CaBr2 (calcium bromide) in Pa-3 | r²SCAN+rVV10 | theoretical density: 3.67 g/cm^3 | decomposition energy ΔEd (compound minus competing phases): 25 meV atom⁻¹ | cohesion energy: 3.99 eV per atom [experiment: CaBr2 (Pnnm): density 3.353 g/cm³ (given as specific gravity), cohesive energy 3.76 eV per atom (heats of formation)]
Ge2SiO6 in Ibam | r²SCAN+rVV10 | theoretical density: 3.42 g/cm^3 | decomposition energy ΔEd (compound minus competing phases): 116 meV atom⁻¹ | cohesion energy: 5.51 eV per atom
TlInS2-III in P63/mmc | r²SCAN+rVV10 | theoretical density: 6.71 g/cm^3 | decomposition energy ΔEd (compound minus competing phases): -30 meV atom⁻¹ | cohesion energy: 3.50 eV per atom
NiRh3 in Cmcm | r2SCAN | theoretical density: 11.57 g/cm^3 | decomposition energy ΔEd (compound minus competing phases): 34 meV atom⁻¹ | cohesion energy: 5.21 eV per atom | density of states at the Fermi level: 1.04 per eV per atom
Ba15LaAcSn15O48 in R3 | B3LYP | theoretical density: 6.95 g/cm^3 | decomposition energy ΔEd (compound minus competing phases): 32 meV atom⁻¹
BAs (boron arsenide) in P42/mnm | r2SCAN | theoretical density: 4.92 g/cm^3 | decomposition energy ΔEd (compound minus competing phases): 154 meV atom⁻¹ | cohesion energy: 4.50 eV per atom [experiment: BAs (F-43m): density 5.22 g/cm³]
MoBAs in Cmmm | r2SCAN | theoretical density: 7.04 g/cm^3 | cohesion energy: 5.08 eV per atom | density of states at the Fermi level: 0.26 per eV per atom
BeAl4B2O10 in Pc | r2SCAN | theoretical density: 3.56 g/cm^3 | decomposition energy ΔEd (compound minus competing phases): 69 meV atom⁻¹ | cohesion energy: 6.47 eV per atom
SiC2H3F3 in Pma2 | r²SCAN+rVV10 | theoretical density: 1.97 g/cm^3 | decomposition energy ΔEd (compound minus competing phases): 62 meV atom⁻¹ | cohesion energy: 4.80 eV per atom
CsBaCa2Sb2 in P4/nmm | r²SCAN+rVV10 | theoretical density: 4.14 g/cm^3 | decomposition energy ΔEd (compound minus competing phases): 80 meV atom⁻¹ | cohesion energy: 3.18 eV per atom | density of states at the Fermi level: 0.43 per eV per atom
Ni5Fe4Te4 in I4/m | r2SCAN | theoretical density: 7.63 g/cm^3 | decomposition energy ΔEd (compound minus competing phases): 218 meV atom⁻¹ | cohesion energy: 3.86 eV per atom | density of states at the Fermi level: 0.60 per eV per atom
Cu4WO5 in I-4 | r²SCAN+U+rVV10 | theoretical density: 6.41 g/cm^3 | decomposition energy ΔEd (compound minus competing phases): 131 meV atom⁻¹
Ta4BeSi3As4 in P-4m2 | r2SCAN | theoretical density: 9.78 g/cm^3 | decomposition energy ΔEd (compound minus competing phases): 62 meV atom⁻¹ | cohesion energy: 5.53 eV per atom | density of states at the Fermi level: 0.27 per eV per atom
Na2Co5O10 in P-1 | r²SCAN+U+rVV10 | theoretical density: 4.46 g/cm^3
Ta3N2 in P63/mmc, non-spin-polarized | r2SCAN | theoretical density: 15.27 g/cm^3 | cohesion energy: 7.63 eV per atom | density of states at the Fermi level: 0.278 per eV per atom
LaZr2Pt in P42/nbc | r2SCAN | theoretical density: 8.91 g/cm^3 | decomposition energy ΔEd (compound minus competing phases): 199 meV atom⁻¹ | cohesion energy: 5.73 eV per atom | density of states at the Fermi level: 1.10 per eV per atom